Calculated properties

| compound | space group | case | theory | remark | DOS near E_F (about ±0.4 eV) [states/eV per atom] |
|---|---|---|---|---|---|
| Ca4Cu intermetallic | Pm-3m, No. 221 | gold substituting for copper, substituted fraction x = 1/8 | PBEsol+D3(BJ) | doubtful | 1.058 |